Calculated properties

rhombohedral LaAlO3 (space group R-3c), Nb on Al's site by HSE06 => zero-phonon line (ZPL) for hole capture at q = +1 3.94 eV, relaxation energy E<sub>rel</sub> (hole capture, initial charge +1) 1.03 eV, mean phonon energy ħω for hole capture at q = +1 85 meV, Huang–Rhys factor (lower bound) for hole capture in the +1 charge state 12.1, classical barrier ΔE<sub>b</sub> for non-radiative hole capture in the +1 charge state 2.05 eV, vertical emission energy for radiative hole capture by the +1 state 2.91 eV